- AgZnPO4 (P21/c), interstitial O, in the growth that favours it most: r2SCAN with HSE06 band edges formation energy with Fermi level at valence band top (charge +1) 2.12 eV, formation energy with Fermi level at valence band top (charge 0) 2.79 eV, formation energy with Fermi level at valence band top (charge -1) 4.61 eV, formation energy with Fermi level at valence band top (charge -2) 7.48 eV
- Co₂Mn₀.₂₅Ta₀.₇₅Al (#225), random substitutional alloy: DFT-r2SCAN mean sizes of spin moments in atomic spheres (Co) 1.04 μB, mean sizes of spin moments in atomic spheres (Ta) 0.13 μB, mean sizes of spin moments in atomic spheres (Mn) 3.40 μB